Computed values

Compound & Space group & System & Functional & Remark & Result \\
\hline
Zr2PdAu3 & P4mm & - & optB88-vdW & - & volume 18.5 Å³ per atom \\
LuScSe2 & R-3m & - & PBEsol & - & resistivity times mean free path, ρλ (mean over directions) 10.46 10⁻¹⁶ Ω m²; resistivity times mean free path, ρλ (in the basal plane) 10.15 10⁻¹⁶ Ω m²; resistivity times mean free path, ρλ (along c) 11.14 10⁻¹⁶ Ω m²; Poisson's ratio (Hill average) 0.316; longitudinal speed of sound in a polycrystal 4.321 km/s; transverse speed of sound in a polycrystal 2.243 km/s \\
Mo2Ru3Ag2Rh & Amm2 & - & optPBE-vdW & - & density of states within about 0.2 eV of the Fermi level 0.773 states/eV per atom \\
Cd3Hg2Se5 & R3m & +0.5% biaxial strain in the (10-10) plane & r²SCAN+D4 & - & theoretical smallest direct gap 0.163 eV \\
Ga2Al2BAs5 & R3m & +0.5% biaxial strain in the (10-10) plane & r²SCAN50 & - & theoretical band gap 3.04 eV \\
HfZrO4 & P-4m2 & +4.5% shear strain between [001] and [110] & r2SCAN & - & lowest optical phonon at the zone centre (negative if imaginary) 93.22 cm⁻¹ \\
In4Ga2P3As3 & P3m1 & - & PBEsol & doubtful: differences from other cells or methods may come from unequal k-meshes, smearings or other settings & lowest optical phonon at the zone centre (negative if imaginary) 30.83 cm⁻¹ \\
KTlSe3 & Cmc21 & - & PBEsol & - & formation energy -0.51 eV per atom \\